- amorphous InGaZnO4 of low density (4.75 g/cm³), Ga atom (bonded to 4 O at 1.84 to 1.95 Å), defect-free, quenched sample 5: HSE06 on r2SCAN geometries (remark: such values missed their lab check; a learned potential made the glass) ⁷¹Ga NMR quadrupolar coupling parameter C_Q 36.6 MHz